DFT results

bare Ir(111), surface Ir atom (bonded to 9 Ir, and to C of the adsorbate; 0.1 Å above the adsorbate-free surface's top heavy atom) beside the adsorbed product of the step RuCp2 → Ru(C5H5)* + C5H5*, coverage 0.98 per nm² | RPBE ΔSCF on r2SCAN+rVV10 geometries (remark: its lab check passed, but had no case like this; the product may have lower forms) | Fermi-referenced Ir 4f7/2 XPS binding energy calibrated to a single measured peak: 60.54 eV | Ir 4f7/2 core-level shift with respect to the substrate line: -0.27 eV